| crystal | space group | case | theory | remark | result | lab value |
|---|---|---|---|---|---|---|
| Ba2SrSeO6 | Fm-3m | As incorporated on the O sublattice (As_O), substitution level 1/24 | r²SCAN+D3(BJ) | - | net spin moment of the cell 1 μB; largest spin moment on one atom 0.317 μB | - |
| CoNi2Si6 | C2/m | As incorporated on the Si sublattice (As_Si) (4-fold site), substitution level 1/24 | r2SCAN | - | lattice constant a 5.367 Å; lattice constant b 5.361 Å; lattice constant c 8.491 Å; mean distance from the doped site to its 4 nearest neighbours 2.362 Å; change in volume per atom 1.333 % | - |
| antifluorite Mg2C | - | Pd incorporated on the Mg sublattice (Pd_Mg), with 3.85% palladium | r2SCAN | - | lattice constant a 5.424 Å; mean distance from the doped site to its 4 nearest neighbours 2.466 Å; change in volume per atom 0.110 % | - |
| AsP3 | - | Pb substituting for As in a sheet, 1 in 12 | LDA | doubtful | work function 5.38 eV | - |
| W2BC2 | Imm2 | - | PBEsol | doubtful: the cell and its end members may not have kept one structure | energy of mixing from W2B3 and W2C3 in the Imm2 structure 23.03 meV/atom | - |
| PtNi5Al6 | P4/mmm | neutral Ni antisite on the Pt site (Ni_Pt), 48-atom simulation cell | PBEsol | - | density of states within about 0.4 eV of the Fermi level 0.423 states/eV per atom | - |
| BaAl2S2Se2 | Cccm | - | PET-OMat-S (machine-learned potential) | - | bulk modulus 29 GPa | - |
| (100) AuCu2In4 surface | C2/m | 10.7 Å slab | r2SCAN | doubtful | density of states within about 0.2 eV of the Fermi level 0.420 states/eV per atom | - |
| Co2HfSi2 | I4/mmm | Ga incorporated on the Co sublattice (Ga_Co), substitution level 1/10 | r²SCAN+rVV10 | - | substitution energy 1.84 eV | - |
| TiSn2S4Te2 | Cm | - | r²SCAN+D3(BJ) | - | volume 26.4 Å³ per atom | - |
| ilmenite-type MgSiO3 | - | Ag incorporated on the Si sublattice (Ag_Si), substitution level 1/8 | PBEsol+D3 | - | net spin moment of the cell 1 μB; largest spin moment on one atom 0.331 μB | - |
| MoCo3Al2 | P4/mmm | (101) surface, 5.2 Å film | BLYP | - | density of states within about 0.2 eV of the Fermi level 0.833 states/eV per atom | - |
| (010) Ba2ZnSn surface | P2_1/m | 7.2 Å slab | PET-OMat-S (machine-learned potential) | - | surface energy 0.44 J/m² | - |
| RhCu2 | P-3m1 | Co incorporated on the Rh sublattice (Co_Rh), substitution level 1/9 | vdW-DF | - | density of states within about 0.4 eV of the Fermi level 0.752 states/eV per atom; spin polarisation near the Fermi level -13.37 %; net spin moment of the cell 2.536 μB; largest spin moment on one atom 1.563 μB | - |
| chalcopyrite CuGaS2 | I-42d | Fe incorporated on the Cu sublattice (Fe_Cu), substitution level 1/8 | r2SCAN | - | net spin moment of the cell 3 μB; largest spin moment on one atom 2.679 μB | - |
| SnS2 | Fd-3m | Si incorporated on the Sn sublattice (Si_Sn), with 25% silicon | DD-RSH-CAM | - | calculated widest gap near the Fermi level 2.144 eV; calculated gap between filled and empty levels 2.144 eV | undoped SnS2 (hexagonal, P-3m1): band gap 2.3 eV |
| VSn2S5Se | Cm | sheet, 1 layer | r²SCAN+D3(BJ) | - | largest spin moment on one atom 1.215 μB | - |
| Co21B6Sn2 | Fm-3m | Pt incorporated on the Co sublattice (Pt_Co) (12-fold site), substitution level 1/21 | LDA | - | density of states within about 0.4 eV of the Fermi level 1.256 states/eV per atom; spin polarisation near the Fermi level -18.93 %; net spin moment of the cell 10.4 μB; largest spin moment on one atom 0.863 μB | - |
| ordered Ge0.5Si0.5O2 | Cmmm | P incorporated on the O sublattice (P_O) (next to 2 Ge and 1 Si), substitution level 1/32 | HISS | - | calculated widest gap near the Fermi level 3.476 eV; calculated gap between filled and empty levels 3.476 eV; net spin moment of the cell 1 μB; largest spin moment on one atom 0.455 μB | - |
| Sc4Si3 | I-43d | neutral B at an interstitial site (B_i), 28-atom simulation cell | rev-vdW-DF2 | - | density of states within about 0.4 eV of the Fermi level 0.516 states/eV per atom | - |
| orthorhombic LaGaO3 | Pnma | - | GW (G0W0 from r²SCAN) | - | calculated widest gap near the Fermi level 5.665 eV; calculated gap between filled and empty levels 5.665 eV | band gap 4.4 eV (orthorhombic perovskite) |
| C15 PuPt2 | - | neutral Pu vacancy (V_Pu), Pt-rich limit, 24-atom supercell | r2SCAN | doubtful: it includes the strain energy of another functional's geometry | formation energy -0.64 eV | - |
| Mg2Cd4SSe5 | Pm | Sb incorporated on the Se sublattice (Sb_Se) (site 1 of 5), substitution level 1/10 | r²SCAN+D3(BJ) | - | net spin moment of the cell 1 μB; largest spin moment on one atom 0.339 μB | - |
| Ti3Cr2C2N3 | R-3m | neutral C vacancy (V_C), 40 atoms per supercell, pure elements as reference | r2SCAN | - | formation energy 1.22 eV | - |